DFT results

LDA gives neutral S on the Mo site (S_Mo) in MoTiSTe₃ (P3m1) (54-atom cell) (remark: doubtful) a net μ_spin per cell of 0.000 μ_B.
HSE06 predicts that neutral Mo on the Nb site (Mo_Nb) (site 2 of 3) in MoW₃Nb₃ (Cm) (28-atom cell, from the pure elements) (remark: doubtful: it includes the strain energy of another functional's geometry) has a defect formation enthalpy ΔH_f of -0.1 eV.
PBEsol gives a neutral N vacancy (next to 4 Hf and 2 Nb) in Hf2Nb2CN3 (P4/mmm) (32-atom cell, from the pure elements) a defect formation enthalpy ΔH_f of 2.8 eV.
MACE-MPA-0 (machine-learned potential) gives a Cs₂N₃Br(100) slab (P4/mbm) (9.4 Å film) a surface energy per unit area of 0.2 J/m².
PET-OMAD-S (machine-learned potential) gives ZnHgO₂ (I-42d) an atomic volume of 14 A^3/atom.
LDA gives Ag₂SrSiTe₃Se (P1) (remark: doubtful: it includes the strain energy of another functional's geometry) a formation enthalpy of -0.5 eV atom⁻¹.
r2SCAN predicts that a neutral Sb monovacancy (V_Sb) in La₄SbAs₂Te (P2/m) (32-atom cell, from the pure elements) has a defect formation enthalpy ΔH_f of 3.7 eV.
r2SCAN predicts that a ZnPt₄Hf₂Mg(10-10) slab (R-3m) (6.5 Å film) has a surface energy per unit area of 1.7 J/m².
HSEsol predicts that an Al₄GaAsSb₄(100) slab (Imm2) (6.4 Å film) has a calculated direct band gap of 0.811 eV.
PBEsol+SOC predicts that Co2Pt (Pnma) has a density of states N(E) averaged over approximately E_F ± 0.4 eV of 1.150 states/eV per atom, a maximum local spin moment of 1.777 μ_B and a largest orbital moment magnitude on any atom of 0.082 μ_B.
HSE06 predicts that a CoMn₂(001) slab (I4₁/amd) (5.2 Å film) (remark: not the ground state) has a calculated band gap of 0.0 eV.
PBEsol+DMFT gives CrW (Pm-3m) a maximum long-time d-shell magnetic moment in the paramagnetic phase of 0.120 μ_B, a maximum instantaneous local moment of a d shell of 1.812 μ_B and an effective mass enhancement of 1.157.